Computed values

BiCuSeCl2 (space group Cmcm, no. 63) by r²SCAN+D3(BJ) => enthalpy of formation -0.72 eV/atom
FePO4-II by DFT (PBE) => enthalpy of formation -1.78 eV/atom; vs observed: FePO4 (heterosite, Pnma): formation enthalpy = -299.6 kcal/mol
SnPbSSe (space group Amm2, no. 38) by rev-vdW-DF2 => enthalpy of formation -0.53 eV/atom
NaLaSn2O6 (space group Pmm2) by MACE-MPA-0 (machine-learned potential) => enthalpy of formation -2.24 eV/atom
SiMo (space group Pm-3m, no. 221) by r2SCAN meta-GGA (remark: doubtful: it includes the strain energy of another functional's geometry) => enthalpy of formation -0.04 eV/atom
Ru4GeSi3 (space group R3, no. 146) by r2SCAN meta-GGA (remark: doubtful: it includes the strain energy of another functional's geometry) => enthalpy of formation -0.54 eV/atom
In5PAs4 (space group Cm, no. 8) by PET-OMat-S+D3(BJ) (machine-learned potential) => enthalpy of formation -0.17 eV/atom
Mo3Zr3C2N4 (space group P3m1, no. 156) by optB86b-vdW => enthalpy of formation -0.79 eV/atom
PdPt2 (space group P-3m1) by r2SCAN meta-GGA (remark: doubtful: it includes the strain energy of another functional's geometry) => enthalpy of formation -0.01 eV/atom
Nb5N6 (space group P63/mcm) by rSCAN (remark: doubtful: it includes the strain energy of another functional's geometry) => enthalpy of formation -1.35 eV/atom
ideal β-cristobalite GeO2 (space group Fd-3m, no. 227) by DFT-LDA => enthalpy of formation -1.67 eV/atom; vs observed: GeO2 (hexagonal, P3121): formation enthalpy = -558.35 kJ/mol (298 K)
Hg3Mg2S4Se (space group R3m, no. 160) by DFT (PBEsol) => enthalpy of formation -0.73 eV/atom
In6Se7 (space group P21/m, no. 11) by AM05 (remark: doubtful: it includes the strain energy of another functional's geometry) => enthalpy of formation -0.47 eV/atom
Ge2Sb2Se5 (space group Cm, no. 8) by PET-OMat-S (machine-learned potential) => enthalpy of formation -0.22 eV/atom
Sn3CGe2 (space group I-4m2, no. 119) by r²SCAN+rVV10 => enthalpy of formation 0.45 eV/atom
Au3CuSn2 (space group Immm) by r2SCAN meta-GGA => enthalpy of formation -0.06 eV/atom